Computed values

Compound & Symmetry & System & Method & Result \\
\hline
Zn2Hg2SeTe3 & P3m1 & -1.6% biaxial strain in the (10-10) plane & rSCAN & calculated bandgap 0.00 eV \\
rhombohedral thallium tin triiodide & R-3 & - & r2SCAN meta-GGA & ΔEf -0.75 eV per atom \\
orthorhombic RuAl7 & Fmmm & - & PET-OMat-S (machine-learned potential) & lowest optical-branch frequency at the BZ center (negative for an imaginary mode) 136.1 cm⁻¹ \\
tetragonal NaLiSe & P4/nmm & - & DFT (PBEsol) & elastic constant C33 55.58 GPa; elastic constant C44 20.44 GPa; Poisson's ratio νH in the Hill approximation 0.233; polycrystalline longitudinal sound velocity 4.398 km/s; isotropic aggregate VS 2.594 km/s; elastic-constant Debye temperature TD 316.8 K \\